Computed values

HfCrN (P4/nmm) was studied in DFT-PBEsol (remark: without LO-TO splitting), where its ω_max(Γ) equals 573 cm-1.
C1 Ga1 O1 Y1 (R-3m, #166) was studied in DFT-PBEsol (remark: without LO-TO splitting), where its ω_max(Γ) equals 650 cm-1.
GeSiO4 (Cmmm) was studied in rigid-ion Morse (force field) (remark: without LO-TO splitting), where its ω_max(Γ) equals 1003 cm-1.
Al5 Ga1 Sb6 (Pmm2, #25) was studied in DFT-r2SCAN (remark: without LO-TO splitting), where its ω_max(Γ) equals 338 cm-1.
Ge1 Si5 (Imm2, #44) was studied in DFT-r2SCAN (remark: without LO-TO splitting), where its ω_max(Γ) equals 509 cm-1.
Ga3Al2N4P (R3m) was studied in DFT-r2SCAN (remark: without LO-TO splitting), where its ω_max(Γ) equals 754 cm-1.
Within MACE-MPA-0 (machine-learned potential), BSbO4 (F-43m) (remark: without LO-TO splitting) is found to have an ω_max(Γ) of 1084 cm-1.
Within DFT-PBEsol, La2 Mg1 (Cmcm, #63) (+0.5% biaxial strain in the (001) plane) (remark: without LO-TO splitting) is found to have an ω_max(Γ) of 192 cm-1.